Simulation summary

* Ba2 H1 Lu1 O3 (P4/nmm, No. 129): HSE calculated electronic band gap 4.65 eV
* Bi2 O6 Sn1 Tl2 (P-3, No. 147): HSE calculated electronic band gap 2.27 eV
* Br7 Ga1 Mg1 Zn1 (Cc, No. 9): HSE calculated electronic band gap 4.01 eV
* Nd4 O9 Sm2 (C2/m, No. 12): HSE (remark: 4f levels left out) calculated electronic band gap 5.10 eV
* Ag12 Cd11 Eu1 Ga12 Te36 (Cm, No. 8): HSE calculated electronic band gap 0.75 eV
* ZrBr2 (P-1): HSE calculated electronic band gap 1.05 eV
* Ba2BeAlO3N (C2/m): HSE calculated electronic band gap 3.48 eV
* Li5 Sb1 Te1 (I4_1md, No. 109): r²SCAN+rVV10 calculated electronic band gap 1.71 eV
* ordered ZnBe2Se0.5S2.5 (Cm, No. 8): HSE calculated electronic band gap 4.37 eV
* Mo12 O47 Se1 Ti1 Zr5 (P1, No. 1): HSE calculated electronic band gap 2.30 eV
* SrPb2Hf2S7 (Cmc21): r²SCANh calculated electronic band gap 2.08 eV
* Ge2 K1 Mg1 Se6 Y1 (P312, No. 149): HSE calculated electronic band gap 2.74 eV
* Al1 Sc3 (P6_3/mmc, No. 194): GGA-PBEsol calculated electronic band gap 0.00 eV
* ordered Ba0.5Sr0.5I2 (P2_12_12_1, No. 19), start: r²SCAN: GW (G0W0 from r²SCAN) calculated electronic band gap 6.03 eV
* ordered In0.25Al0.75N (I-42m, No. 121): HSE calculated electronic band gap 3.77 eV
* Bi4 Ni2 Pb3 (Pmn2_1, No. 31): r²SCAN calculated electronic band gap 0.00 eV
* (H3O)8NiSn3Cl24·32H2O (P-1, No. 2): an optimally tuned hybrid with spin-orbit coupling calculated electronic band gap 3.42 eV
* Be2 Ca1 N2 (I4/mcm, No. 140): GW (G0W0 from r²SCAN) calculated electronic band gap 4.35 eV
* O9 Ta2 Zn4 (P-3c1, No. 165): HSE calculated electronic band gap 4.78 eV
* ordered Cd0.6Zn0.4Te0.2Se0.8 (Imm2, No. 44): HSE calculated electronic band gap 1.27 eV
* Se1 Si1 Th1 (P2_1/m, No. 11): r²SCAN calculated electronic band gap 0.00 eV
* F2 O6 Y4 (C2/m, No. 12): r²SCAN calculated electronic band gap 4.49 eV
* Ag4 Zn3 (I4/mmm, No. 139): r²SCAN calculated electronic band gap 0.00 eV
* Bi1 K1 Mg2 Te1 (Pnma, No. 62): HSE06+D3 calculated electronic band gap 1.50 eV